crystal & symmetry & system & theory & remark & ΔHf [eV per atom] \\
\hline
CdPdO2 & No. 53 & - & r2SCAN & doubtful: it includes the strain energy of another functional's geometry & -0.89 \\
In3GaPAs2Sb & Pm & - & PBE & - & -0.23 \\
Al3GaTe2Se2 & - & sheet & r2SCAN & doubtful: it includes the strain energy of another functional's geometry & -0.58 \\
Ni3RuSi8 & Pm-3m & - & PBEsol & doubtful: it includes the strain energy of another functional's geometry & -0.44 \\
Cd5S4Te & No. 119 & - & PBEsol & - & -0.57 \\
normal spinel magnesium indium oxide & - & - & PBEsol & - & -1.97 \\
InGa4AlN6 & P3m1 & - & r2SCAN & doubtful: it includes the strain energy of another functional's geometry & -0.64 \\
ZrTi3N4 & No. 123 & - & PBE & doubtful: it includes the strain energy of another functional's geometry & -1.89 \\
MgTi2O4 & No. 63 & - & MACE-MPA-0 (machine-learned potential) & - & -2.95 \\
PbSiS3 & R3c & - & PBEsol & - & -0.44 \\
W4TeS3Se4 & No. 6 & - & rev-vdW-DF2 & - & -0.63 \\
AuSn2Sb2 & No. 41 & - & r²SCAN+SOC & doubtful: it includes the strain energy of another functional's geometry & 0.11 \\
HfSnO4 & No. 141 & - & r2SCAN & - & -2.56 \\
AlB2N3 & No. 8 & - & PBE+D3(BJ) & doubtful: it includes the strain energy of another functional's geometry & -0.94 \\
Si2Ge4As3P3 & - & 2D slab & PET-OMAD-S (machine-learned potential) & - & -0.03 \\
Nb2Cr2CN & No. 99 & - & PBE & doubtful: it includes the strain energy of another functional's geometry & -0.61 \\